DFT results

Compound  Space group  Functional  Result
K2Ga2Sn  I4/mmm, no. 139  r²SCAN  ε2 at 0.5 eV excluding the intraband (Drude) term 27; ε2 at 0.75 eV excluding the intraband (Drude) term 20; ε2 at 1 eV excluding the intraband (Drude) term 16; ε2 at 1.25 eV excluding the intraband (Drude) term 7.4; ε2 at 1.5 eV excluding the intraband (Drude) term 7.8; ε2 at 2 eV excluding the intraband (Drude) term 21
Sc2NiAs2  P6_3mc, no. 186  r²SCAN  ε2 at 3 eV excluding the intraband (Drude) term 13; ε2 at 5 eV excluding the intraband (Drude) term 9.7